Simulation summary

* cubic Ir (Fm-3m), free-standing 1.33 nm thick (111) film, 6 atomic layers: RPBE on rescaled r2SCAN geometries density of states at the Fermi level 1.21 states/(eV atom)
* a-InZnO (In:Zn = 1:5), O atom (neighbours Zn at 2.00 Å (which has 4 O), Zn at 2.00 Å (3 O), Zn at 2.03 Å (4 O), In at 2.19 Å (6 O); 2.61 Å from the defect) at interstitial H (charge -1; as H on metal; nearest metals Zn at 1.7 Å, Zn at 1.7 Å, In at 2.7 Å, In at 3.0 Å and Zn at 3.0 Å): HSE06 on r2SCAN geometries (remark: such values missed their lab check; a learned potential made the glass; usually not the lowest form at this charge) quadrupole coupling C_Q of ¹⁷O 2.00 MHz, field-gradient asymmetry η 0.73
* zinc-blende SiGe (F-43m), N on Si's site, an ordered alloy, in its lowest form at each charge: DD-r2SCAN (remark: not checked against measurements) relaxation volume (charge 0) -20.2 Å³, slope of the formation energy with tensile biaxial strain in the (001) plane (charge 0) 142 meV/%, slope of the formation energy with tensile strain under uniaxial stress along [110] (charge 0) 68 meV/%
* Ge-alloyed polar Pca2₁ Hf0.5Zr0.5O2 with Ge on 6.25% of cation sites, (111) film at 0% biaxial strain, one quasi-random Hf15Zr15Ge2O64 cell, uniform polarization reversal with the polar and spacer layers swapping roles: r2SCAN (remark: not checked against measurements; another path to the same state is lower) switching barrier 31.2 meV per formula unit